Calculated properties

Compound & Method & Remark & Result & observed \\
\hline
β-In0.25Ga1.75O3/β-AlIn0.5Ga0.5O3 heterojunction on β-Al0.5In0.5GaO3(010) & a dielectric-dependent hybrid with spin–orbit coupling & - & Ec(second layer) - Ec(first layer) 0.326 eV; calculated band gap of the first layer 4.71 eV; calculated band gap of the second layer 5.07 eV & - \\
Al0.3125Ga0.6875N/Al0.125Ga0.875N heterojunction on ZnO(0001) & HSE06 with spin–orbit coupling & - & Ec(second layer) - Ec(first layer) -0.204 eV; calculated band gap of the first layer 3.55 eV; calculated band gap of the second layer 3.25 eV & - \\
Zn0.4375Cd0.5625Se/Cd0.4375Mg0.5625S0.625Se0.375 heterojunction on InP(001) & HSE06 with spin–orbit coupling & - & Ec(second layer) - Ec(first layer) 0.460 eV; Ev(first layer) - Ev(second layer) 0.674 eV; calculated band gap of the first layer 1.68 eV; calculated band gap of the second layer 2.82 eV & - \\
GaAs0.125P0.875/Al0.6875Ga0.3125As0.125P0.875 heterojunction on GaAs(001) & HSE06 with spin–orbit coupling & - & Ec(second layer) - Ec(first layer) -0.197 eV; Ev(first layer) - Ev(second layer) 0.415 eV; calculated band gap of the first layer 1.61 eV; calculated band gap of the second layer 1.83 eV & - \\
Si0.78125Ge0.21875/Si0.90625Ge0.09375 on Si(001) & HSE06 with spin–orbit coupling & - & Ec(second layer) - Ec(first layer) -0.0399 eV; Ev(first layer) - Ev(second layer) 0.130 eV; calculated band gap of the first layer 0.956 eV; calculated band gap of the second layer 1.05 eV & - \\
GaN/In0.1875Al0.375Ga0.4375N heterojunction on GaN(10−10) & HSE06 with spin–orbit coupling & - & Ec(second layer) - Ec(first layer) -0.102 eV; calculated band gap of the first layer 3.22 eV; calculated band gap of the second layer 3.22 eV & - \\
In0.3125Al0.6875As0.0625P0.9375/In0.625Al0.3125Ga0.0625As0.1875P0.8125 heterojunction on AlAs0.75P0.25(001) & HSE06 with spin–orbit coupling & - & Ec(second layer) - Ec(first layer) 0.175 eV; Ev(first layer) - Ev(second layer) -0.354 eV; calculated band gap of the first layer 2.14 eV; calculated band gap of the second layer 1.96 eV & - \\
In0.5Ga0.5Sb/In0.25Al0.625Ga0.125Sb heterojunction on GaSb(001) & HSE06 with spin–orbit coupling & - & Ec(second layer) - Ec(first layer) 0.553 eV; Ev(first layer) - Ev(second layer) 0.329 eV; calculated band gap of the first layer 0.328 eV; calculated band gap of the second layer 1.21 eV & - \\
AlSb/AlAs0.25Sb0.75 heterojunction on InP0.75Sb0.25(001) & HSE06 with spin–orbit coupling & - & Ec(second layer) - Ec(first layer) -0.0784 eV; Ev(first layer) - Ev(second layer) 0.190 eV; calculated band gap of the first layer 1.35 eV; calculated band gap of the second layer 1.47 eV & - \\
BaSn0.25Ti0.75O3/BaTiO3 on BaSn0.25Ti0.75O3(001) & a dielectric-dependent hybrid with spin–orbit coupling & this method failed a lab check: barrier for electrons & Ec(second layer) - Ec(first layer) -0.0146 eV & - \\
Zn0.75Mg0.25Te/Zn0.75Mg0.25S0.125Te0.875 heterojunction on ZnTe(001) & HSE06 with spin–orbit coupling & - & Ec(second layer) - Ec(first layer) -0.167 eV; Ev(first layer) - Ev(second layer) 0.0832 eV; calculated band gap of the first layer 2.14 eV; calculated band gap of the second layer 2.06 eV & - \\
Al0.6875Ga0.3125As/GaAs0.9375Sb0.0625 heterojunction on GaAs(001) & HSE06 with spin–orbit coupling & - & Ec(second layer) - Ec(first layer) -0.308 eV; Ev(first layer) - Ev(second layer) -0.513 eV; calculated band gap of the first layer 1.95 eV; calculated band gap of the second layer 1.13 eV & - \\
Al0.6875Ga0.3125As/In0.4375Al0.5625As heterojunction on In0.4375Al0.5625As(001) & HSE06 with spin–orbit coupling & - & Ec(second layer) - Ec(first layer) -0.143 eV; Ev(first layer) - Ev(second layer) 0.0870 eV; calculated band gap of the first layer 1.64 eV; calculated band gap of the second layer 1.59 eV & - \\
Al0.125Ga0.875Sb/In0.125Ga0.875Sb heterojunction on In0.0625Ga0.9375Sb(001) & HSE06 with spin–orbit coupling & - & Ec(second layer) - Ec(first layer) -0.158 eV; Ev(first layer) - Ev(second layer) -0.0786 eV; calculated band gap of the first layer 0.671 eV; calculated band gap of the second layer 0.435 eV & - \\
Al0.5Ga0.5Sb/AlAs0.0625Sb0.9375 heterojunction on GaSb(001) & HSE06 with spin–orbit coupling & - & Ec(second layer) - Ec(first layer) 0.0477 eV; Ev(first layer) - Ev(second layer) 0.270 eV; calculated band gap of the first layer 1.18 eV; calculated band gap of the second layer 1.50 eV & - \\
InP/Hg0.0625Mg0.9375S0.6875Te0.3125 heterojunction on InP(110) & HSE06 with spin–orbit coupling & this method failed a lab check: barrier for electrons & Ec(second layer) - Ec(first layer) 0.568 eV & - \\
InAs0.9375Sb0.0625/In0.8125Al0.1875As heterojunction on InAs(001) & HSE06 with spin–orbit coupling & - & Ec(second layer) - Ec(first layer) 0.236 eV; Ev(first layer) - Ev(second layer) 0.141 eV; calculated band gap of the first layer 0.212 eV; calculated band gap of the second layer 0.589 eV & - \\
Ge/ZnSe heterojunction on Ge(110) & HSE06 with spin–orbit coupling & this method failed a lab check: barrier for electrons & Ec(second layer) - Ec(first layer) 0.0484 eV & the interface of Ge with ZnSe: conduction band offset = 0.51 eV (in size, average value, amorphous and crystalline Ge, photoemission) \\
Zn0.0625Cd0.4375Mg0.5Se/Cd0.375Mg0.625S0.375Te0.625 heterojunction on GaSb(110) & HSE06 with spin–orbit coupling & - & Ec(second layer) - Ec(first layer) 0.471 eV; Ev(first layer) - Ev(second layer) -0.578 eV; calculated band gap of the first layer 2.23 eV; calculated band gap of the second layer 2.12 eV & - \\
MgSe0.3125Te0.6875/Hg0.25Mg0.75Te heterojunction on CdTe(001) & HSE06 with spin–orbit coupling & - & Ec(second layer) - Ec(first layer) -0.556 eV; Ev(first layer) - Ev(second layer) -0.291 eV; calculated band gap of the first layer 2.65 eV; calculated band gap of the second layer 1.80 eV & - \\
Hg0.5625Zn0.3125Cd0.125S0.125Se0.875/Hg0.1875Cd0.8125S heterojunction on InP(110) & HSE06 with spin–orbit coupling & - & Ec(second layer) - Ec(first layer) 0.359 eV; Ev(first layer) - Ev(second layer) 0.720 eV; calculated band gap of the first layer 0.645 eV; calculated band gap of the second layer 1.72 eV & - \\
Hg0.3125Cd0.6875S/Hg0.6875Mg0.3125S on CdS(001) & HSE06 with spin–orbit coupling & - & Ec(second layer) - Ec(first layer) -0.0754 eV; Ev(first layer) - Ev(second layer) -0.0829 eV; calculated band gap of the first layer 1.48 eV; calculated band gap of the second layer 1.32 eV & - \\
AlAs0.5625P0.4375/Al0.9375Ga0.0625As0.9375P0.0625 on GaAs(001) & HSE06 with spin–orbit coupling & - & Ec(second layer) - Ec(first layer) 0.232 eV; Ev(first layer) - Ev(second layer) -0.163 eV; calculated band gap of the first layer 1.91 eV; calculated band gap of the second layer 1.98 eV & - \\
BaZrO3/BaSnO3 on BaZr0.5Sn0.5O3(001) & a dielectric-dependent hybrid with spin–orbit coupling & this method failed a lab check: barrier for electrons & Ec(second layer) - Ec(first layer) -2.47 eV & - \\
Ge/GaAs0.25P0.5Sb0.25 on In0.1875Al0.8125P(110) & HSE06 with spin–orbit coupling & this method failed a lab check: barrier for electrons & Ec(second layer) - Ec(first layer) 0.219 eV & - \\
BaHf0.75Ti0.25O3/La0.5Y0.5ScO3 heterojunction on PrScO3(001) & a dielectric-dependent hybrid with spin–orbit coupling & this method failed a lab check: barrier for electrons & Ec(second layer) - Ec(first layer) 1.80 eV & - \\
Ge/Hg0.3125Cd0.0625Mg0.625S on Ge(110) & HSE06 with spin–orbit coupling & this method failed a lab check: barrier for electrons & Ec(second layer) - Ec(first layer) -0.396 eV & - \\
Al0.1875Ga0.8125N/In0.125Ga0.875N on GaN(0001) & HSE06 with spin–orbit coupling & - & Ec(second layer) - Ec(first layer) -0.547 eV; calculated band gap of the first layer 3.57 eV; calculated band gap of the second layer 2.75 eV & - \\
GaP/GaAs0.875P0.125 heterojunction on GaP(001) & HSE06 with spin–orbit coupling & - & Ec(second layer) - Ec(first layer) -0.00594 eV; Ev(first layer) - Ev(second layer) -0.649 eV; calculated band gap of the first layer 2.22 eV; calculated band gap of the second layer 1.56 eV & - \\
Al0.375Ga0.625As0.3125P0.375Sb0.3125/Hg0.125Mg0.875S on Ge(110) & HSE06 with spin–orbit coupling & this method failed a lab check: barrier for electrons & Ec(second layer) - Ec(first layer) -0.257 eV & - \\
Hg0.3125Zn0.6875Se/Zn0.625Cd0.375Se on Zn0.625Cd0.375Se(001) & HSE06 with spin–orbit coupling & - & Ec(second layer) - Ec(first layer) 0.352 eV; Ev(first layer) - Ev(second layer) 0.224 eV; calculated band gap of the first layer 1.28 eV; calculated band gap of the second layer 1.85 eV & - \\
In0.6875Al0.0625Ga0.25As/InP heterojunction on InP(001) & HSE06 with spin–orbit coupling & - & Ec(second layer) - Ec(first layer) 0.321 eV; Ev(first layer) - Ev(second layer) 0.464 eV; calculated band gap of the first layer 0.600 eV; calculated band gap of the second layer 1.38 eV & - \\